When HfCo6Si6 [#191] is calculated with PBEsol (remark: without LO-TO splitting), the maximum zone-center phonon frequency (no LO-TO splitting) is 514 cm⁻¹.

We ran PBEsol on BaNiRuGe2 [#119] (remark: without LO-TO splitting) and found that its maximum zone-center phonon frequency (no LO-TO splitting) is 290 cm⁻¹.

When KNa4I5 [#71] is calculated with PET-OMat-S (machine-learned potential) (remark: without LO-TO splitting), the maximum zone-center phonon frequency (no LO-TO splitting) is 145 cm⁻¹.

When Ca2MgS3 [#164] is calculated with PET-OMat-S (machine-learned potential) (remark: without LO-TO splitting), the maximum zone-center phonon frequency (no LO-TO splitting) is 336 cm⁻¹.

We ran MACE-MPA-0 (machine-learned potential) on In6AsSb5 [#38] (remark: doubtful: it relaxed to a cell whose proportions differ from the given one's by over 8%; without LO-TO splitting) and found that its maximum zone-center phonon frequency (no LO-TO splitting) is 151 cm⁻¹.

We ran PBEsol on CsAc2F7 [#65] (remark: without LO-TO splitting) and found that its maximum zone-center phonon frequency (no LO-TO splitting) is 441 cm⁻¹.

When NiAgCu5 [#160] is calculated with MACE-MPA-0 (machine-learned potential) (remark: without LO-TO splitting), the maximum zone-center phonon frequency (no LO-TO splitting) is 240 cm⁻¹.

When HfZrNb2Sn2 [#107] is calculated with PET-OMat-S (machine-learned potential) (remark: without LO-TO splitting), the maximum zone-center phonon frequency (no LO-TO splitting) is 230 cm⁻¹.

We ran PET-MAD-S 1.6 (machine-learned potential) on TiNb2C2 [C2/c] (remark: without LO-TO splitting) and found that its maximum zone-center phonon frequency (no LO-TO splitting) is 636 cm⁻¹.

When ZrCo2Ni4 [#139] is calculated with PET-OMat-S (machine-learned potential) (remark: without LO-TO splitting), the maximum zone-center phonon frequency (no LO-TO splitting) is 322 cm⁻¹.

When Fe4Zn3 [I4/mmm] is calculated with r2SCAN (remark: doubtful; without LO-TO splitting), the maximum zone-center phonon frequency (no LO-TO splitting) is 276 cm⁻¹.

We ran PBEsol on In2TeS4 [#87] (remark: without LO-TO splitting) and found that its maximum zone-center phonon frequency (no LO-TO splitting) is 347 cm⁻¹.

When YNbSi [#129] is calculated with PBEsol (remark: without LO-TO splitting), the maximum zone-center phonon frequency (no LO-TO splitting) is 319 cm⁻¹.

We ran PBEsol on Hf4SbAs2P [#187] (remark: without LO-TO splitting) and found that its maximum zone-center phonon frequency (no LO-TO splitting) is 312 cm⁻¹.

We ran EAM (force field) on FePd5Cu6 [#71] (remark: without LO-TO splitting) and found that its maximum zone-center phonon frequency (no LO-TO splitting) is 243 cm⁻¹.

When Ga2V2O7 [#12] is calculated with PET-OMat-S (machine-learned potential) (remark: without LO-TO splitting), the maximum zone-center phonon frequency (no LO-TO splitting) is 851 cm⁻¹.

We ran PET-OMat-S (machine-learned potential) on Sc3Pt2Al [#71] (remark: without LO-TO splitting) and found that its maximum zone-center phonon frequency (no LO-TO splitting) is 350 cm⁻¹.

When GdCu2Ge2 [#139] is calculated with PBEsol (remark: without LO-TO splitting), the maximum zone-center phonon frequency (no LO-TO splitting) is 266 cm⁻¹.

When Y2Ni2Se [#166] is calculated with PBEsol (remark: without LO-TO splitting), the maximum zone-center phonon frequency (no LO-TO splitting) is 290 cm⁻¹.

When Sr2Cu3Al6 [#189] is calculated with PBEsol (remark: without LO-TO splitting), the maximum zone-center phonon frequency (no LO-TO splitting) is 347 cm⁻¹.

When Ag3Cu2 [#129] is calculated with PBEsol (remark: without LO-TO splitting), the maximum zone-center phonon frequency (no LO-TO splitting) is 236 cm⁻¹.

When Y3Zn2Al3 [#63] is calculated with PBEsol (remark: without LO-TO splitting), the maximum zone-center phonon frequency (no LO-TO splitting) is 307 cm⁻¹.

We ran PET-OMAD-S (machine-learned potential) on InAl3P3Sb [R3m] (remark: without LO-TO splitting) and found that its maximum zone-center phonon frequency (no LO-TO splitting) is 428 cm⁻¹.

We ran PET-MAD-S 1.6 (machine-learned potential) on Ti3VC3 [#63] (remark: without LO-TO splitting) and found that its maximum zone-center phonon frequency (no LO-TO splitting) is 664 cm⁻¹.

We ran PBEsol on Sc6IrAs2 [P-62m] (remark: without LO-TO splitting) and found that its maximum zone-center phonon frequency (no LO-TO splitting) is 292 cm⁻¹.

When Sr2CdTeO6 [#12] is calculated with PBEsol (remark: without LO-TO splitting), the maximum zone-center phonon frequency (no LO-TO splitting) is 693 cm⁻¹.

When CsCdTlCl6 [#149] is calculated with MACE-MPA-0 (machine-learned potential) (remark: without LO-TO splitting), the maximum zone-center phonon frequency (no LO-TO splitting) is 240 cm⁻¹.

When Sr5Se4Te [#87] is calculated with PBEsol (remark: without LO-TO splitting), the maximum zone-center phonon frequency (no LO-TO splitting) is 170 cm⁻¹.

We ran PBEsol on Ba4TeI4 [#12] (remark: without LO-TO splitting) and found that its maximum zone-center phonon frequency (no LO-TO splitting) is 129 cm⁻¹.

We ran PET-OMAD-S (machine-learned potential) on Ca3RhGa3Ge2 [#189] (remark: without LO-TO splitting) and found that its maximum zone-center phonon frequency (no LO-TO splitting) is 248 cm⁻¹.

We ran PBEsol on SrCa4S5 [#12] (remark: without LO-TO splitting) and found that its maximum zone-center phonon frequency (no LO-TO splitting) is 277 cm⁻¹.

When Ir4RhAl5 [P4/mmm] is calculated with PET-OMat-S (machine-learned potential) (remark: without LO-TO splitting), the maximum zone-center phonon frequency (no LO-TO splitting) is 410 cm⁻¹.